Calculated properties

crystal  space group  system  method  result  experiment
trigonal Sn4Cu3Au  P-3m1  -  MACE-MPA-0 (machine-learned potential)  K_0 71 GPa  -
rhombohedral antimony(III) bromide (SbBr3)  R-3  Pb_Sb center, 1 in every 8 substituted  r2SCAN+D3(BJ)  substitution energy E_sub 0.0 eV  -
NiCu3  R-3m  (11-20) surface, 7.4 Å film  DFT-LDA  mean nearest-neighbour distance 2.384 Å; film thickness measured between the outermost atomic centers 6.052 Å; shortest nearest-neighbor distance 2.307 Å  -
tetragonal Hf2GeSiO8  I-4m2  N_O center (next to 1 Si), N doping level: 12.5%  DFT (PBEsol)  length of lattice vector a 6.671 Å; length of lattice vector c 6.144 Å; average nearest-neighbor distance at the doped site 1.729 Å; ΔV_atom/V_atom 1.791 %  -
rhombohedral Ga2GeTe  R3m  (11-20) surface, 8.3 Å thick film  DFT-LDA  valence band maximum below the vacuum level 4.8 eV  -
tetragonal ZrCo2Si2  I4/mmm  (100) surface, 3.7 Å thick film  DFT-LDA  mean density of states in a window of roughly ±0.2 eV centred on E_F 0.888 states/eV per atom  -
orthorhombic platinum monosilicide  Pnma  (001) surface, 11.8 Å thick film  BLYP  work function 4.3 eV  PtSi (Pnma): work function 5.4 eV (approximate mid-value of reported values)
orthorhombic V2Ta3C5  Immm  (001) surface, 23.0 Å thick film  DFT (PBEsol)  mean nearest-neighbour distance 2.135 Å; film thickness measured between the outermost atomic centers 21.36 Å; shortest nearest-neighbor distance 2.054 Å  -